r²SCAN predicts that F incorporated on the N sublattice (F_N) in La3NZn (R-3c, no. 167) (1 in 6) has a unit cell dimension a of 7.126 Å, a c-axis length of 17.68 Å, a mean dopant–neighbour distance over the 6 closest atoms of 2.657 Å and a lattice volume change on a per-atom basis of 0.219 %.

r²SCAN predicts that AgS4ScTi (Imma, no. 74) has a unit cell dimension a of 7.277 Å, a lattice constant b of 7.550 Å, a c-axis length of 10.52 Å, a ρ of 3.780 g cm⁻³, an average distance from each atom to its closest neighbor of 2.466 Å and a mean interatomic distance between sulfur and its 4 nearest neighbouring atoms of 2.506 Å.

r²SCAN gives Ag8LaZn4 (I4/mmm, no. 139) a unit cell dimension a of 9.408 Å and a c-axis length of 5.211 Å.

r2SCAN+rVV10 predicts that Sb incorporated on the Te sublattice (Sb_Te) (site 3 of 4) in Mo3Te8V (P-6m2, no. 187) (1 in 24) has a unit cell dimension a of 3.563 Å, a c-axis length of 27.89 Å, a mean dopant–neighbour distance over the 3 closest atoms of 2.730 Å and a lattice volume change on a per-atom basis of -0.911 %.